PET-MAD-S 1.6 (machine-learned potential) gives In substituting for Sn (next to 3 Ge and 1 Sn) in Sn3Ge3Si2 (Pm) (1 in 12) a substitutional energy of 0.0 eV.

GGA-PBEsol gives substitutional Ga on the Si site (Ga_{Si}) (next to 3 Ge and 1 Si) in Ge3Si (C2) (1 out of 6) a substitutional energy of 0.3 eV.

PET-OMAD-S (machine-learned potential) predicts that Br substituting for B (next to 2 C) in B13C2 (R-3m) (1 in 26) has a substitutional energy of 4.5 eV.

HSE predicts that substitutional Pb on the Al site (Pb_{Al}) in Al12W (Im-3) (1 out of 24) (remark: doubtful) has a substitutional energy of 1.2 eV.